{"compound": "the reaction Ru(chd)(CO)3* → Ru(cyclo[CH2CHCHCHCHCH])(CO)3* + H* on Ru(0001) precovered with 10.1 H per nm²", "system": "1.59 nm² cell, chd: 1,3-cyclohexadiene", "method": "harmonic transition-state theory on optB88-vdW//rev-vdW-DF2", "remark": "the same calculation in rev-vdW-DF2 missed its lab check on clean surfaces' barriers; the search may have missed a lower arrangement of the layer; may be too fast, as any rise to the separated fragments isn't counted", "log10(k1/s⁻¹), forward step, T = 200 °C": 6.2, "log10(k1/s⁻¹), forward step, T = 300 °C": 7.7, "log10(k1/s⁻¹), forward step, T = 400 °C": 8.7, "log10 of the probability of reaction per impinging gas molecule at 300 °C, provided the layer does not block it": 0.0}
{"compound": "*CH3CH2OH → *CH3CH2O + *H on Mo(110) predosed with fluorine to 10.7 atoms nm⁻²", "system": "1.12 nm² cell", "method": "harmonic transition-state theory on optB88-vdW//rev-vdW-DF2", "remark": "the same calculation in rev-vdW-DF2 missed its lab check on clean surfaces' barriers; the layer has a lower arrangement that the search missed; the barrier may be too high, as the path starts above the reactants' lowest state", "log10(k1/s⁻¹), forward step, T = 200 °C": 5.7, "log10(k1/s⁻¹), forward step, T = 300 °C": 7.1, "log10(k1/s⁻¹), forward step, T = 400 °C": 8.0, "log10 of the reverse rate constant in s⁻¹ at 300 °C, per site at unit coverages": -2.8}
{"compound": "CF4* dissociation to CF3* + F* at the (211) surface of rhodium", "method": "harmonic transition-state theory on rev-vdW-DF2", "remark": "this method missed its lab check on barriers", "log10(k1/s⁻¹), forward step, T = 200 °C": -2.9, "log10(k1/s⁻¹), forward step, T = 300 °C": 0.0, "log10(k1/s⁻¹), forward step, T = 400 °C": 2.0, "log10 of the reverse rate constant in s⁻¹ at 300 °C, per site at unit coverages": -7.0, "log10 of the reactive sticking coefficient at 300 °C": -13.3}